First-principles data

Formula, Space group, System, Method, Computed electronic band gap [eV]
Ti₆ZrSb₆, "P6/mmm, hexagonal", "(10-11) surface plane, 8.6 Å film", PBEsol, 0.00
Pd₄PtTa₂, "C2/m, monoclinic", "(100) surface plane, 8.9 Å film", HSE06, 0.00
Ag₆Pt₇, "R-3m, rhombohedral", -, HISS, 0.00
Nb2Pt2Ag5Pd3, Cm, -, r2SCAN, 0.00
MoYN₃, "P2₁/m, monoclinic", "(110) surface plane, 11.9 Å film", vdW-DF-cx, 1.41
PbAt2, P63mc, "sheet, 2 layers", HSE06, 2.45
FeMnB₂, "Amm2, orthorhombic", "(010) surface plane, 8.7 Å film", r2SCAN, 0.00
ZrCu2In, Fm-3m, "(110) surface, 4.5 Å film", vdW-DF-cx, 0.00
Pd₃V₂, "Cmcm, orthorhombic", "(001) surface plane, 8.7 Å film", MS-B86bl, 0.00
SiN₂, "Pa-3, cubic", -, HSE06, 6.89
Pt2ZnGa2, -, "(100) film, about 14 Å thick (on the ordered crystal's own axes), with In for the outermost Ga", HISS, 0.00
Sn₂Pb₃SeTe₄, "Imm2, orthorhombic", "(100) surface plane, 4.5 Å film", HISS, 1.48
Sn3GeSSe7, Cm, -, r²SCAN+D3(BJ), 0.67
AlTi₈Sb₂, "C2/m, monoclinic", "(001) surface plane, 12.7 Å film", PBEsol, 0.00
VMnB₆, "Cm, monoclinic", -, HSEsol, 0.00
In2Ga3AsSb4, Imm2, "(100) surface, 6.6 Å film", HSE03, 0.34